| Formula | Space group | System | Functional | Result |
|---|---|---|---|---|
| monoclinic WTi7Si5Ge3 | Pm, monoclinic | - | HSE06 | electronic DOS in a window of about ±0.4 eV centered on the Fermi energy 0.416 states/eV per atom |
| rhombohedral Ta2NbWC4 | R3m, rhombohedral | (11-20) facet, slab thickness = 7.8 Å | PBEsol | electron work function 4.25 eV |
| MnGaAl2 | I4/mmm | (100) surface, 7.5 Å film | PBEsol | electronic DOS in a window of about ±0.2 eV centered on the Fermi energy 0.541 states/eV per atom; spin polarisation near the Fermi level -3.87 %; maximum spin magnetic moment on a single atom 2.536 μ_B |
| SrTl | - | (110)-oriented film, thickness ≈ 8 Å, Li substituted for the outermost Sr | MS1 | computed VBM–CBM gap 0.00 eV |
| tetragonal MoB | - | (100) facet, slab thickness = 4.7 Å | r2SCAN | electron work function 4.22 eV |
| orthorhombic TlCdZrF7 | Cmcm, orthorhombic | neutral F vacancy (VF) (site 4 of 4), 40-atom simulation cell | r2SCAN+rVV10 | total magnetization of the cell 1 μ_B |
| Chevrel-phase LaMo6Se8 | - | - | HSE06 | electronic DOS in a window of about ±0.4 eV centered on the Fermi energy 0.275 states/eV per atom |
| monoclinic Mo3SiGe5 | C2, monoclinic | - | HSE06 | computed VBM–CBM gap 0.37 eV |
| trigonal IrCu2 | P-3m1, trigonal | - | PET-OMat-S (machine-learned potential) | G_VRH 82.96 GPa; Hill Young's modulus E_H 219.0 GPa; elastic constant C11 371.0 GPa; elastic constant C12 158.9 GPa; elastic constant C13 114.5 GPa; elastic constant C33 317.9 GPa |
| tetragonal Nb5W4 | I4/mmm, tetragonal | Hf-for-Nb substitution (HfNb) (8-fold site), 1 of 15 replaced | r2SCAN | lattice constant a 9.758 Å; lattice constant c 3.226 Å; average nearest-neighbor distance at the 8-coordinate dopant site 2.870 Å; change in average atomic volume 0.781 % |
| tetragonal Co2Cu2Al | I4/mmm, tetragonal | - | PBEsol | lattice constant a 2.802 Å; lattice constant c 14.20 Å; ρ_calc 8.102 g cm⁻³; average nearest-neighbour interatomic distance 2.429 Å; shortest nearest-neighbor distance 2.429 Å |
| In6HgTe4 | P-1 | (110) surface, 8.1 Å film | PBEsol | electron affinity 4.03 eV |
| Hf4ZrCo5 | P4/mmm | (110) surface, 4.4 Å film | HSE06 | computed VBM–CBM gap 0.00 eV |
| orthorhombic BaAu2SnS4 | I222, orthorhombic | - | r2SCAN+SOC | computed direct band gap 1.690 eV |
| Na2TiTeO6 | R3 | neutral Ti vacancy, 40-atom cell | r2SCAN | computed largest gap near E_F 1.698 eV; computed energy of the lowest unoccupied state relative to the highest occupied state 0.000 eV |
| monoclinic Mg4Ru2AlIn | C2/m, monoclinic | - | r2SCAN | volume 18.4 Å³ per atom |